DFT (LDA) predicts that Na2 Se4 Si1 Zn1 (P3̄m1) (remark: doubtful: it includes the strain energy of another functional's geometry) has an E_f of -0.4 eV/atom.
DFT-PBEsol predicts that Ag2BC2 (I4/mmm) has an E_f of 1.2 eV/atom.
DFT (LDA) predicts that Nb2MoO6 (P42/mnm) (remark: doubtful: it includes the strain energy of another functional's geometry) has an E_f of -2.8 eV/atom.
r2SCAN+D3(BJ) gives InGa3S4 (P3m1) (remark: doubtful: it includes the strain energy of another functional's geometry) an E_f of -0.8 eV/atom.
DFT (LDA) gives Al4 Co2 Ir1 Ni1 (Pmm2) (remark: doubtful: it includes the strain energy of another functional's geometry) an E_f of -0.7 eV/atom.
DFT-r2SCAN predicts that PbCdS2 (P3m1) has an E_f of -0.6 eV/atom.
LAK gives Ba3 In2 O3 Te3 (Imm2) (remark: doubtful: it includes the strain energy of another functional's geometry) an E_f of -1.6 eV/atom.
DFT (LDA) predicts that ordered Mg₀.₅Cd₀.₅Se₀.₇₅Te₀.₂₅ (P3m1) (remark: doubtful: it includes the strain energy of another functional's geometry) has an E_f of -0.8 eV/atom.
PET-OMAD-S (machine-learned potential) predicts that C1 Ge2 (Imma) has an E_f of 0.5 eV/atom.
SevenNet-l3i5 (machine-learned potential) gives W2Pt (Fm-3m) an E_f of 0.7 eV/atom.
DFT-PBE predicts that Cr3 N1 Zn1 (Pm3̄m) (remark: doubtful: a missing or small moment may come from starting with too little spin, or none) has an E_f of -0.1 eV/atom.
optB88-vdW gives ordered TiMoGe₁.₅Si₂.₅ (Amm2) an E_f of -0.2 eV/atom.